DFT results

wurtzite GaN doped with 33.3% Yb on the cation sites, stress-free, Ga₃₂Yb₁₆N₄₈ SQS supercell, one configuration by DFT-LDA (remark: not checked against measurements) → longitudinal sound speed along c at open circuit 5.66 km/s
wurtzite Al0.67Sc0.33N with Zn on 8.33% of the cation sites and Ti on 8.33% of the cation sites, stress-free, one quasi-random Al24Sc16Ti4Zn4N48 cell by r2SCAN+rVV10 → longitudinal sound speed along c at open circuit 7.97 km/s
Li-Hf co-doped wurtzite GaN with 2.08% Li and 4.17% Hf on the cation sites, stress-free, Ga₄₅Hf₂LiN₄₈ SQS supercell, one configuration by GGA-PBEsol (remark: not checked against measurements) → longitudinal sound speed along c at open circuit 7.49 km/s
Zn-Hf co-doped wurtzite GaN with 25% Zn and 25% Hf on the cation sites, stress-free, Ga₂₄Zn₁₂Hf₁₂N₄₈ SQS supercell, one configuration by DFT-LDA (remark: not checked against measurements) → longitudinal sound speed along c at open circuit 5.75 km/s
GaN (wurtzite), Ge content 18.8% of cation sites, compensating cation vacancies 6.25% of cation sites, stress-free, Ga₃₆Ge₉N₄₈ SQS supercell, one configuration by r2SCAN+rVV10 (remark: not checked against measurements) → longitudinal sound speed along c at open circuit 7.83 km/s
wurtzite AlN with Sc on 8.33% of the cation sites, stress-free, one quasi-random Al44Sc4N48 cell by GGA-PBEsol → longitudinal sound speed along c at open circuit 10.14 km/s
wurtzite Al₀.₆₇Sc₀.₃₃N doped with 8.33% B on the cation sites, (0001) epitaxial film, -3% biaxial strain, alloy modeled by one Al₂₈Sc₁₆B₄N₄₈ SQS by r²SCAN (remark: not checked against measurements) → longitudinal sound speed along c at open circuit 8.85 km/s
wurtzite AlN with La on 16.7% of the cation sites, stress-free, one quasi-random Al40La8N48 cell by DFT-LDA → longitudinal sound speed along c at open circuit 8.58 km/s
wurtzite AlN doped with 16.7% Y on the cation sites, (0001) epitaxial film, +3% biaxial strain, alloy modeled by one Al₄₀Y₈N₄₈ SQS by r2SCAN+rVV10 (remark: not checked against measurements) → longitudinal sound speed along c at open circuit 8.97 km/s
wurtzite ZnO with Be on 50% of the cation sites, stress-free, one quasi-random Zn24Be24O48 cell by r2SCAN+rVV10 (remark: not checked against measurements) → longitudinal sound speed along c at open circuit 7.67 km/s
wurtzite GaN doped with Sc (33.3% of all cation sites), with the dopants filling adjacent c-planes in sequence, unstrained Ga₃₂Sc₁₆N₄₈ supercell by DFT-LDA (remark: not checked against measurements) → longitudinal sound speed along c at open circuit 7.58 km/s
Li-doped wurtzite Zn₀.₆₇Mg₀.₃₃O with 4.17% cation substitution and compensating O vacancies on 2.08% of O sites, stress-free, Zn₃₀Mg₁₆Li₂O₄₇ SQS supercell, one configuration by GGA-PBEsol (remark: not checked against measurements) → longitudinal sound speed along c at open circuit 6.54 km/s